LaGdB₁₂ (P4/mmm, no. 123) | PBE+U | a-axis length 4.134 angstrom | lattice parameter c 8.259 angstrom